Simulation summary

Compound  System  Theory  Remark  Photon energy at which the O K-edge absorption cross-section rises to 0.25 Mb (mean of the 7 sites where the absorber is bonded to 1 In, 1 Ga and 2 Zn, 1 eV broadening, calibrated on the experimental ZnO peak) [eV]  Centre of gravity of the oxygen K-edge absorption spectrum over 528–548 eV, with 1 eV broadening and calibration to the measured peak of ZnO, averaged across 64 sites [eV]  Centre of gravity of the oxygen K-edge X-ray absorption from 528 to 548 eV, with 1 eV broadening and the energy scale set by the measured ZnO peak, smallest of 64 site values [eV]  O K-edge absorption centroid (528–548 eV, 1 eV broadening, calibrated to the measured ZnO peak, maximum over 64 sites) [eV]  1-sigma spread of the intensity-weighted mean energy of the O K-edge absorption over 64 sites [eV]  Centre of gravity of the oxygen K-edge absorption spectrum in the range 528–548 eV (broadened by 1 eV, calibrated to the experimental ZnO peak), mean for the 5 sites with 2 Ga and 1 Zn nearest neighbours [eV]
amorphous InGaZnO4  random O atom, defect-free  r2SCAN with half a core hole  such values missed their lab check; a learned potential made the glass  532.16  538.86  538.07  539.61  0.33  539.12